DFT results

## K2CdGeSe4 (I-42m), (100) surface, 11.9 Å film
r²SCAN results
E_vac − E_CBM: 3.61 eV